First-principles data

- rhombohedral ordered CdS0.75Te0.25 (11-20) surface (R3m, No. 160), 6.3 Å thick film: r²SCAN CBM depth below vacuum 3.89 eV